crystal; space group; system; functional; remark; result
TiTa2Ru6Al3; P-3m1, No. 164; neutral missing Ta atom (v_Ta), 36-atom supercell, referenced to the pure elements; r2SCAN+SOC; doubtful: it includes the strain energy of another functional's geometry; defect formation energy 5.67 eV
Cd3S2Te; Fdd2; I substituting for S (site 3 of 3), 1 in 8; mBEEF; doubtful: it includes the strain energy of another functional's geometry; substitution energy E_sub 1.39 eV